The reaction AsH2C(CH3)3(g) → AsHC(CH3)3* + H* (dissociative adsorption; AsHC(CH3)3 goes to the Si atom and H to the Ge atom) at neighbouring atoms of two dimers in one row (bare Si and bare Ge) on clean Si(001)-(2×1) (2.36 nm² surface cell) was studied in r²SCAN+rVV10 (remark: not checked against measurements), where its adsorption energy of the reactant before it reacts (negative values mean binding) equals -1.47 eV. Li incorporated on the Zn sublattice complexed with Sn incorporated on the Ga sublattice in InGaZnO$_4$ (P2/m, no. 10) (cation-ordered structure, lowest-energy configuration for each charge state) was studied in HSE (remark: the pair may not be bound; the supercell may bias an open shell's anisotropy; not checked against measurements), where its change in formation energy per unit tensile biaxial strain in the (001) plane for charge state +2 with the Fermi level at the valence band maximum equals 70 meV/% and its dE_f/dε (uniaxial stress ∥ [100], tensile ε > 0, q = +2, E$_F$ = E$_{VBM}$) equals 2 meV/%. an isolated pair of neutral F and Au atoms (lowest electronic state found, head-on collision, by centre-of-mass energy) was studied in scalar-relativistic CCSD(T) (remark: not checked against measurements), where its closest-approach distance at 1 eV equals 1.519 Å, its closest-approach distance at 3 eV equals 1.458 Å, its closest-approach distance at 10 eV equals 1.332 Å, its closest-approach distance at 30 eV equals 1.164 Å, its closest-approach distance at 100 eV equals 0.937 Å and its closest-approach distance at 300 eV equals 0.721 Å. The etch step (*O)2(*SiH)SiF + HF(g) + H2O(g) → (*O)(*SiH)SiF2 + *OH + H2O(g) (HF breaking the Si-O back bond, with H2O as the proton's relay; O inserted in two of its back bonds) on (2×1) Si(100) with one hydrogen atom chemisorbed on each atom of the surface dimers (1.18 nm² surface cell) was studied in r²SCAN+rVV10 (remark: not checked against measurements), where its E$_{coads}$ (both molecules before reaction, negative when bound) equals -0.91 eV, its reaction energy ΔE$_r$ (free reactants → free products) equals -0.62 eV, its final-state energy relative to the separated reactants (products still adsorbed) equals -0.95 eV and its E$_{des}$ of the gaseous product equals 0.33 eV. The reaction AsH2C(CH3)3(g) → AsHC(CH3)3* + H* (dissociative adsorption; AsHC(CH3)3 goes to the In atom and H to the P atom) at two bonded surface atoms (bare In and bare P) on clean (110) surface of InP (1.47 nm² supercell) was studied in HSE06-D3(BJ)//r²SCAN+rVV10 (remark: its k-points omit Γ, so the gap may be too wide), where its calculated thin-slab band gap including surface states before the reaction equals 2.37 eV, its top of the slab's occupied states referenced to vacuum before the step equals -5.83 eV, its energy of the slab's lowest unoccupied state relative to the vacuum level before reaction equals -3.46 eV, its calculated energy gap of the thin slab including surface states at the reaction's saddle point equals 2.39 eV and its calculated thin-slab band gap including surface states with the products adsorbed equals 2.39 eV. the first transition state in the aqueous cleavage of the Si-O bond of Si(OH)3-OH by HF (3 further explicit waters, etchant at 1 mol/L, associative path; at this point: Si-F forms) was studied in ωB97M-V/SMD//B3LYP-D4, where its WBI of the Si–O bond to the leaving group equals 0.70, its IAO net charge q(Si) of the central atom equals 1.92 e, its intrinsic atomic orbital (IAO) charge of the departing oxygen equals -0.90 e and its Wiberg bond index of the forming Si–F bond equals 0.21. Within detailed balance with unit sticking on optB88-vdW//rev-vdW-DF2, CH$_3$C(CH$_2$)NH$_2$ on Ni-terminated δ-Ni$_2$Si(100), axes b < a < c (remark: the same calculation in rev-vdW-DF2 missed its lab check on binding energies) is found to have a lg(k$_{des}$/s⁻¹) at T = 200 °C of -0.6, a lg(k$_{des}$/s⁻¹) at T = 300 °C of 2.6 and a lg(k$_{des}$/s⁻¹) at T = 400 °C of 4.9. polar orthorhombic (Pca21) Hf$_{0.5}$Zr$_{0.5}$O$_2$ with Sc on 6.25% of the cation sites and compensating vacancies on 1.56% of the O sites ((001) film, biaxial strain ε = -3%, one Hf$_{15}$Zr$_{15}$Sc$_2$O$_{63}$ quasirandom cell, lowest-lying unconstrained +P to −P path found, 32 f.u.) was studied in HSE06 on r²SCAN+rVV10 geometries (remark: not checked against measurements; the path passes a structure below both polar states), where its energy barrier for polarization reversal equals 27.5 meV per formula unit. A loss peak (mostly the O-H stretch of OH bonded to Si; the lower in wavenumber of 2 such) in the infrared difference spectrum (after less before, reacting groups only, field normal to the surface, 20 cm-1 line width) of the step O-H* + SiMe3Cl → O-SiMe2Cl* + CH4 on a-SiO$_2$ (4.1 OH/nm²) (cell area 1.5 nm²) was studied in r²SCAN+rVV10 (remark: not checked against measurements; one small patch, and a learned potential made the glass; the product may have lower forms), where its I$_{IR}$ lost per cell (one line of equal height) equals 5.3 km/mol. CH3NC(CH3)NCH2 adsorbed on Al/Rh-terminated RhAl(110) was studied in detailed balance with unit sticking on optB88-vdW//rev-vdW-DF2 (remark: the same calculation in rev-vdW-DF2 missed its lab check on binding energies), where its lg(k$_{des}$/s⁻¹) at T = 200 °C equals -7.7, its lg(k$_{des}$/s⁻¹) at T = 300 °C equals -3.0 and its lg(k$_{des}$/s⁻¹) at T = 400 °C equals 0.2. The reaction SiH4(g) + H* → SiH3* + H2(g) (exchange with a surface group; the molecule's H atom bonds to the surface group's H atom, and the rest of the molecule stays on the surface) at a surface N adatom on AlN(0001) 2×2 (N adatoms, H-covered) (1.00 nm² surface cell) was studied in RPBE//r²SCAN+rVV10 (remark: not checked against measurements; other bonds change too; the product isn't quite the equation's), where its net reaction energy including product desorption, from separated reactants to separated products equals 2.51 eV and its ΔE$_{des}$ of the gaseous product equals 0.01 eV. Within r²SCAN, Ti-site Cl at the (101) twin boundary in the C54 phase of TiSi$_2$ (solute coverage of one atom per 0.80 nm², a < b < c setting) (remark: not checked against measurements; the solute relaxes over 1 Å off that site) is found to have an energy change on moving the solute from a substitutional site in bulk TiSi$_2$ to the most stable segregation site of -0.29 eV.